Simulation summary

Na₃H₂I (Immm, #71)
functional: r²SCAN
formation energy per atom: -0.66 eV atom⁻¹

C₈H₁₀N₄ (P2₁/c, #14)
functional: HSE06
computed band-gap energy: 3.89 eV